| crystal | case | method | remark | E(+1/0) − E_V in terms of the 4H-SiC valence band edge [eV] | E(-1/-2) − E_V in terms of the 4H-SiC valence band edge [eV] |
|---|---|---|---|---|---|
| C_Si near the nitrided SiO2/4H-SiC(11-20) heterointerface | 3.7 Å inside the 4H-SiC as measured from interface 1, site with 4 bonds to C | TASK | one site in one model; one charge is only metastable; the same calculation in HSE06 missed its lab check | -0.19 | 3.15 |